First-principles data

1. WMo$_{3}$Se$_{4}$S$_{4}$ [P$\bar{6}$m2]: hybrid DFT (HSE06) theoretical least direct gap 0.91 eV, theoretical band gap with spin-orbit coupling 0.61 eV, theoretical least direct gap with spin-orbit coupling 0.61 eV